Computed values

DD-RSH-CAM predicts that the As interstitial in rhombohedral YOF has a minimum As–O interatomic distance in charge state +1 of 1.82 angstrom and a minimum As–O interatomic distance in charge state -1 of 1.85 angstrom.

DFT-HSE06 predicts that As on Hf's site in HfSiO4 [I41/amd] has a minimum As–O interatomic distance in charge state -2 of 2.15 angstrom, a displacement of As from the lattice site in charge state -2 of 0.00 angstrom, a minimum As–O interatomic distance in charge state -3 of 2.12 angstrom and a displacement of As from the lattice site in charge state -3 of 0.24 angstrom.

DFT-r2SCAN predicts that As on the Ta site in ferroelectric LiTaO3 [R3c, #161] (remark: this charge state isn't settled) has a minimum As–O interatomic distance in charge state +2 of 1.81 angstrom and a displacement of As from the lattice site in charge state +2 of 0.26 angstrom.